Simulation summary

crystal, symmetry, system, theory, remark, result
α-cristobalite SiO2(101) with 2.4 OSiMe3 and 2.4 OH per nm², -, "C atom (in C2H4O; bonded to 3 H and C) of reacted MeCHO (turned into C3H7O (with CH3 from the slab, on Si)), coverage 0.61 per nm²", r2SCAN on r2SCAN+rVV10 geometries, one of several forms of this termination; other products may be lower, "ground-state Bader charge of C -0.04 e; Bader atomic charge q(C) in the core-hole final state, hole charge counted -1.11 e; increase in the adsorbate's Bader electron population with the core hole (an overestimate of the charge transfer) 0.23"
diamond cubic silicon, "Fd-3m, No. 227", "Mn_i, total magnetization (μB): 5 for q = +2, 4 for q = +1", r²SCAN, such values missed their lab check, "Franck–Condon shift dFC in charge state +2, from the geometry of charge state +1 0.07 eV; mean number of phonons emitted (Huang–Rhys factor) on relaxing in charge state +2 from the charge +1 geometry 2.6; effective harmonic phonon energy of the q = +2 potential energy curve in the +2/+1 configuration coordinate diagram 25 meV; Franck–Condon shift dFC in charge state +1, from the geometry of charge state +2 0.06 eV; mean number of phonons emitted (Huang–Rhys factor) on relaxing in charge state +1 from the charge +2 geometry 2.5; effective harmonic phonon energy of the q = +1 potential energy curve in the +2/+1 configuration coordinate diagram 26 meV"
the gas-phase protolysis NbBr5 + HCl → NbBr4Cl + HBr, -, -, PW6B95-D3(BJ)//ωB97X-D3(BJ), the same calculation in ωB97M-V missed its lab check on transition metals' reaction enthalpies, ΔHr(T = 298 K) 1.9 kJ/mol
the transition state of the gas-phase ligand exchange Zn(CH3)2 + SiH3N(CH3)2 → Zn(N(CH3)2)(CH3) + SiH3CH3, -, singlet path, ωB97X-D3(BJ), -, r(Zn–C) for the bond being broken 2.19 Å; Mayer bond order of the scissile zinc–carbon bond 0.46; r(Si–N) for the bond being broken 1.89 Å; Mayer bond order of the scissile silicon–nitrogen bond 0.69; Zn···N separation in the nascent bond 2.02 Å; Mayer bond order between the bond-forming Zn and N atoms 0.44
dissociation step *CH3N(C)CH → *CH3NC + *CH on the (110) facet of W, -, -, harmonic transition-state theory on optB88-vdW//rev-vdW-DF2, the same calculation in rev-vdW-DF2 missed its lab check on barriers, "log10(kf/s⁻¹) at 200 °C 8.6; log10(kf/s⁻¹) at 300 °C 9.5; log10(kf/s⁻¹) at 400 °C 10.1; log10 kb (s⁻¹ per site, unit coverages) at 300 °C -4.2"
gas-phase dissociation Mo(NtBu)2Br → Mo(NtBu)Br + NtBu, -, -, B2GP-PLYP-D3(BJ)//ωB97X-D3(BJ), not checked against measurements; spin-contaminated, BDE(0 K) 4.91 eV
an isolated pair of neutral Mo and Hg atoms, -, "lowest electronic state found, relative to the separate atoms", scalar-relativistic CCSD(T), not checked against measurements, energy relative to the separated atoms at R = 1.4 Å 52.26 eV; energy relative to the separated atoms at R = 1.5 Å 35.97 eV; energy relative to the separated atoms at R = 1.6 Å 25.02 eV; energy relative to the separated atoms at R = 1.8 Å 11.82 eV; energy relative to the separated atoms at R = 2 Å 5.244 eV; energy relative to the separated atoms at R = 2.2 Å 2.118 eV
an isolated pair of neutral Si and W atoms, -, "lowest electronic state found, head-on collision, by centre-of-mass energy", scalar-relativistic ωB97M-V, "not checked against measurements; lacks spin-orbit coupling, which matters here", r_min at 1 eV 1.763 Å; r_min at 3 eV 1.682 Å; r_min at 10 eV 1.515 Å; r_min at 30 eV 1.299 Å; r_min at 100 eV 1.035 Å
splitting of surface-bound Ta(HCl)NCl into surface-bound TaNCl and HCl on the nitrogen-terminated (10-11) face of the epsilon phase of TaN, -, -, RPBE//rev-vdW-DF2, a reactant or product has no intact minimum, barrier height from the adsorbed reactant to the transition state 0.15 eV
low-density a-InGaZnO4 model with ρ = 5.53 g·cm⁻³, -, "Ga atom (with a share of the trapped electrons; neighbours O at 1.86, 1.87 and 1.88 Å; nearest metal Ga at 2.40 Å; 2.53 Å from the defect) at an O vacancy holding one H (charge -1; as H on metal; the missing O was bonded to 1 In and 2 Ga; nearest metals Ga at 1.6 Å, In at 2.1 Å, Ga at 2.5 Å, Zn at 3.4 Å and In at 3.5 Å)", LAK on r2SCAN geometries, "such values missed their lab check; a learned potential made the glass; metals trap two of the electrons, and in HSE06 such forms are almost never as stable as charge +1; includes a lasting rearrangement of the glass", ⁷¹Ga C_Q 17.6 MHz; quadrupolar asymmetry parameter ηQ 0.79
the gas-phase reaction MoO2Br2 + SiH(OSiH3)3 → Mo(OSi(OSiH3)3)(OH)Br2, -, second reactant: a molecular model of a hydride; surface modeled: silica, ωB97M-V//ωB97X-D3(BJ), not checked against measurements, "enthalpy of activation at 298 K (singlet pathway, from separated reactants) 183.0 kJ/mol"
"amorphous mixed oxide of indium, gallium and zinc in the atomic proportions 3:1:1", -, "In atom (bonded to 6 O; 3.70 Å from the defect) at interstitial H (charge -1; as H on metal; nearest metals In at 1.8 Å, Ga at 1.9 Å, In at 2.8 Å, In at 3.0 Å and In at 3.2 Å)", r²SCAN, "such values missed their lab check, which had only other elements; a learned potential made the glass; usually not the lowest form at this charge", indium-115 quadrupolar coupling C_Q 119 MHz; quadrupolar asymmetry parameter ηQ 0.31
dissociative ionization of gas-phase CH3CF=CH2 by electron impact to give H⁺ + CH2CFCH2 + 2e⁻, -, parent molecule: 2-fluoropropene, CCSD(T)//ωB97X-D3(BJ), -, thermochemical threshold Eth(0 K) 17.40 eV
MoO2Br_ads → MoO2_ads + Br_ads on silicon-terminated tetragonal MoSi2(112), -, -, harmonic transition-state theory on RPBE//rev-vdW-DF2, the surface itself rearranges, log10(kf/s⁻¹) at 200 °C 10.3; log10(kf/s⁻¹) at 300 °C 10.7; log10(kf/s⁻¹) at 400 °C 10.9
oxygen interstitial (O_i) in a-In-Ga-Zn-O with In:Ga:Zn = 4:1:1, -, "at a site where it rests at charge 0 as a peroxide ion, with O bonded to Ga at 1.94 Å, Zn at 2.11 Å, In at 2.47 Å, and O bonded to In at 2.25 Å, In at 2.29 Å", HISS, "a learned potential made the glass; not checked against measurements, and a related check on crystals missed; one site in one model", charge-state transition level (2-/0) under the CBM 1.19 eV; charge-state transition level (2-/0) referenced to the VBM 1.91 eV
"Rh(Mg) Σ11 (113)/[1-10] symmetric tilt grain boundary, fcc Rh host with Mg at the boundary", -, one solute per 0.84 nm² of boundary area, GGA-PBEsol, only its sign in r2SCAN was checked against measurements, "Rice-Wang change in cleavage work per impurity atom (negative when embrittling), impurity at its minimum-energy site on either cleaved surface -0.91 eV"
"amorphous mixed oxide of indium, gallium and zinc in the atomic proportions 2:1:1", -, "O atom (bonded to 2 In and 1 Ga; 2.77 Å from the defect) at interstitial H (charge -1; as a hydroxyl; nearest metals Ga at 2.4 Å, Zn at 2.5 Å, In at 2.6 Å, Zn at 2.7 Å and Ga at 3.1 Å)", HSE06 on r2SCAN geometries, "such values missed their lab check; a learned potential made the glass; metals trap two of the electrons, and in HSE06 such forms are almost never as stable as charge +1; includes a lasting rearrangement of the glass", ¹⁷O quadrupole coupling C_Q (eQV_zz/h) 4.66 MHz
complex of one Hf-site Al dopant and one O vacancy at the (011)-oriented head-to-tail 90° domain wall of polar orthorhombic Hf0.5Zr0.5O2 (Pca21), -, "a twin that exchanges b and c, by the operation (a,c,b), cations ordered in planes that alternate along a, charge +1, defect at (0, 0, 0) and (0.25, -0.25, -0.25) of the non-polar parent's cell, 3-fold O site, one defect per 75 Å² of wall", HSE06 on r2SCAN+rVV10 geometries, "not checked against measurements; the periodic cell distorts the wall's potential step; uncorrected for its images' field, which can attract the wall", abs(ΔE) between the two domains 0.000 eV
the aqueous equilibrium [Sr(H2O)9]²⁺ + NH2OH ⇌ [Sr(NH2OH)(H2O)7]²⁺ + 2 H2O, -, "ligand, in any protonation state: hydroxylamine", r2SCAN-D4/SMD//B3LYP-D4 with 12 explicit outer waters, the same calculation in ωB97M-V/SMD missed its lab check; the method's mean absolute error on like measurements is 1.9 log units, decadic logarithm of the complexation constant at 25 °C 1.8
interstitial H in amorphous In-Zn oxide (In:Zn = 1:3), -, 153-atom sample no. 6, r²SCAN, "a learned potential made the glass; the activation energy is too high, to judge by measurements", "percolation barrier for migration, referenced to the deepest site, charge +1 1.56 eV"
gaseous GeCl(NH2)⁻, -, "doublet, anion of: amidochlorogermanium", ωB97X-D3(BJ), -, E_ZPE 0.696 eV; lowest harmonic vibrational frequency 161 cm⁻¹; harmonic wavenumber of the highest-frequency mode 3585 cm⁻¹
surface-hydroxylated m-ZrO2(-111) (4.5 OH_br/nm²), -, "surface Zr atom (bonded to 6 O, and to N of the adsorbate; 1.5 Å below the adsorbate-free surface's top heavy atom) beside intact adsorbed SiMe3(NMe2), adsorbate coverage of 0.75 per nm²", r2SCAN on r2SCAN+rVV10 geometries, a bond of the surface opens, "ground-state Bader charge of Zr 2.65 e; Bader atomic charge q(Zr) in the core-hole final state, hole charge counted 2.68 e"
reaction Ir(hfac)(CO)2* + O* → Ir(CO)2* + CF3C(O)2CHC(CF3)O* on Ir(211), -, hfac: hexafluoroacetylacetonate, RPBE//rev-vdW-DF2, this method puts whole depositions too far uphill, ΔEr (each adsorbed species calculated separately) 0.09 eV
P substituting for W at the coincidence interface of tetragonal WSi2(110) with Si-terminated 3C-SiC(111), -, "one solute atom per 0.71 nm², matched at 4:9 surface cells, rotated by 0.2°, SiC strained by -1.7% and -2.5%", r²SCAN, "not checked against measurements; an idealized interface, with no sites tried inside the SiC; includes a transfer of charge that parted faces wouldn't have", FS segregation energy on the SiC side of the fracture with respect to substitutional solute in bulk WSi2 (negative favors segregation) -6.75 eV
the reaction CH3N(CH3)CHC(CH2)O* + O* → CH3N(CH2)CHC(CH2)O* + OH* on Cu(111), -, -, r2SCAN+rVV10//rev-vdW-DF2, the same calculation in rev-vdW-DF2 missed its lab check, activation energy relative to the separately adsorbed reactants 0.64 eV
amorphous HfO2 surface with an OH density of 6.7 nm⁻², -, "reaction O-H* + HfCp2Cl2 → O-Hf(C5H5)Cl2* + CpH (HfCp2Cl2 = dichlorobis(cyclopentadienyl)hafnium) at a full inhibitor layer of acetylacetone (enol) (bound by Hacac + OH* → C5H7O2* + H2O; 3.3 per nm²), less one molecule per cell,, 1.19 nm² periodic slab model", ωB97M-V//r2SCAN+rVV10, not checked against measurements; one patch of a glass that a learned potential made, "reaction energy before product desorption, relative to the separated reactants 0.67 eV; ΔE, separated reactants → separated products 0.47 eV"
reaction Ru(dmbd)* → Ru* + dmbd* on Ru(10-15), -, "dmbd: 2,3-dimethylbutadiene", r2SCAN+rVV10//rev-vdW-DF2, this method puts whole depositions too far uphill, ΔEr (each adsorbed species calculated separately) -0.15 eV
Mg-substituted m-phase ZrO2 (P21/c) with a Mg cation fraction of 3.12% and a compensating O-vacancy fraction of 1.56%, -, "εxx = εyy = +1% referred to the polar phase's (001) plane, this phase's own lowest-energy orientation, one SQS realization, Zr31MgO63", HSE06 on r2SCAN+rVV10 geometries, not checked against measurements, calculated band gap (counting any defect levels) 5.12 eV
orthorhombic PtSn4, "Ccce, No. 68", "structure optimized with r2SCAN, axes chosen so that b > a > c", GGA-PBEsol, -, Fermi velocity averaged over the Fermi surface 7.33 ×10⁵ m/s
single gas-phase pair of neutral Se and Re atoms, -, "collision: head-on, energy: CM frame, electronic state: lowest found", scalar-relativistic MP2, not checked against measurements, r_min at 1000 eV 0.676 Å
amorphous Al2O3 with 7.2 OH per nm², -, "reaction OH* + BuCCH → C6H9* + H2O (BuCCH = 1-hexyne), 1.11 nm² cell, gas at 10 Pa", transition-state theory on ωB97M-V//r2SCAN+rVV10, r2SCAN+rVV10 missed its lab check on sticking probabilities; one patch of a glass that a learned potential made; the slab has a lower form, "log10 of the backward rate constant (s⁻¹) at 250 °C 10.7; base-10 logarithm of the reactive sticking coefficient, 250 °C -13.7"
H-covered GaN(0001) surface with (2×2) periodicity and N adatoms, -, "reaction H* → H(g) (desorption of a radical) at a surface N adatom, 1.05 nm² simulation cell", RPBE//r2SCAN+rVV10, not checked against measurements, desorption energy (E_des) 4.66 eV